| Crystal | Symmetry | Method | Formation enthalpy [eV per atom] |
|---|---|---|---|
| BaTeO3 | #11 | HSEsol | -2.01 |
| FeK2S2F | #164 | DFT-r2SCAN | -1.52 |